{"compound": "tetragonal C2Mg", "space_group": "I4/mmm", "system": "(001) surface, d_slab = 8.4 Å", "method": "HSE06@PBE", "electron affinity [eV]": 3.72}
{"compound": "diamond-cubic Ge", "space_group": "Fd-3m", "system": "(111) surface, 13.3 Å film, hydrogen-capped", "method": "PBE", "electron affinity [eV]": 4.21}
{"compound": "S3Se5Sn4", "system": "two-dimensional (2D) nanosheet", "method": "LDA", "electron affinity [eV]": 5.56}
{"compound": "stishovite (O2Si)", "space_group": "P42/mnm", "system": "(110) surface, d_slab = 14.8 Å", "lab value": "O2Si (phase not stated): electron affinity 0.9 eV", "method": "LDA", "electron affinity [eV]": 4.46}